| crystal | symmetry | system | functional | remark | result |
|---|---|---|---|---|---|
| HgCdTe$_2$ | Pmn2$_1$ | (1 0 0)-oriented surface, top layer HgCdTe$_2$, then HgCdTe$_2$, from the bulk band edges | HSE06 | - | electron affinity 4.67 eV |
| BaY$_2$O$_4$ | Pnma | oxygen vacancy, 4c position, (x, y, z) = (0.07, 0.25, 0.57), growth chemical potentials minimizing the defect's E$_{form}$ | r²SCAN with HSE06 band edges | further charges may be stable | formation energy E$_f$ of the defect with charge +2 for a Fermi level at the top of the valence band -6.05 eV; formation energy E$_f$ of the defect with charge +1 for a Fermi level at the top of the valence band -2.97 eV; formation energy E$_f$ of the defect with charge 0 for a Fermi level at the top of the valence band 1.29 eV |
| olivine-type Mg$_2$GeSe$_4$ | - | manganese at the magnesium position, 4a position with (x, y, z) = (0, 0, 0) | r²SCAN with HSE06 band edges | - | number of singly occupied orbitals in the +2 charge state 3; number of singly occupied orbitals in the +1 charge state 4; number of singly occupied orbitals in the 0 charge state 5 |
| PbAs$_2$O$_6$ | P$\bar{3}$1m | oxygen vacancy, Δμ at the growth limit of lowest defect ΔH$_f$ | r²SCAN with HSE06 band edges | further charges may be stable | defect formation energy at mid-gap 2.22 eV |
| LuV0.75As0.25O4 | I41/amd | random alloy | r2SCAN | - | atomic volume 12.7 Å^3/atom |
| NbO$_2$ | I4$_1$/a | - | r²SCAN with HSE06 band edges | - | n-type Fermi-level limit below the conduction band edge -0.56 eV |
| KSrPO$_4$ | Pnma | (0 0 1)-oriented surface, top layer Sr, then 2 O, from the bulk band edges | r2SCAN | - | electron affinity -1.19 eV |
| Zn$_2$GeSiN$_4$ | I$\bar{4}$ | aluminum at the zinc position, 2a position with (x, y, z) = (0, 0, 0) | HSE06 | - | (+/0) thermodynamic transition level above the valence band edge 3.96 eV; (+/0) thermodynamic transition level below the conduction band edge 0.04 eV |